First-principles data

Crystal  Case  Functional  Remark  Result
F-covered Al(110) at a coverage of 26.7 F atoms/nm², starting from the clean surface  removal of one surface atom as AlF(g), periodic surface cell, 0.90 nm² in area  rev-vdW-DF2//r2SCAN+rVV10  not checked against measurements; a rebuilt layer, which a real surface needn't reach; an upper bound  E_removal (easiest site found, any ligands from the surface) 3.92 eV
amorphous In-Zn oxide (In:Zn = 5:1)  O atom (bonded to 3 In; 3.66 Å from the defect) at an O vacancy holding one H (charge +1; as H on metal; the missing O was bonded to 4 In and 1 Zn; nearest metals Zn at 1.9 Å, In at 2.4 Å, In at 2.6 Å, In at 2.8 Å and In at 2.8 Å)  DFT-r2SCAN  not checked against measurements; a learned potential made the glass; without the cell's charged background, about 0.2 eV higher per unit of positive charge; with the core hole its sign may differ  initial-state ΔBE(O 1s) vs. the O mean in the defect-free film -0.03 eV; O 1s binding energy shift in the initial-state approximation, relative to the same atom without the defect 0.03 eV
reduced-density amorphous InGaZnO4 (ρ = 5.24 g cm⁻³)  O atom (bonded to 1 In, 1 Ga and 1 Zn; 3.87 Å from the defect) at an O vacancy holding two H (charge +2; as one H on metal and a hydroxyl; the missing O was bonded to 2 Ga and 1 Zn; nearest metals Ga at 1.9 Å, Ga at 1.9 Å, Zn at 2.6 Å, In at 3.6 Å and Ga at 3.8 Å)  DFT-r2SCAN  not checked against measurements; a learned potential made the glass; without the cell's charged background, about 0.2 eV higher per unit of positive charge; with the core hole its sign may differ  initial-state ΔBE(O 1s) vs. the O mean in the defect-free film 0.22 eV; O 1s binding energy shift in the initial-state approximation, relative to the same atom without the defect 0.21 eV
H-terminated Si0.5Ge0.5(100)-(2×1) (one H per dimer atom)  C atom (in C9H24HfN3; bonded to 3 H and N; one of 3 alike) of the adsorbed product of the step Si-H* + Hf(NEtMe)4 → Si-Hf(NEtMe)3* + HNEtMe, areal coverage of 0.82 per square nanometer  PBEsol ΔSCF on r2SCAN+rVV10 geometries  its lab check passed, but had no case like this; one random arrangement of the alloy; the product may have lower forms  E_B(C 1s) (adsorbate-free surface E_vac = 0, calibrated to one experimental line) 290.22 eV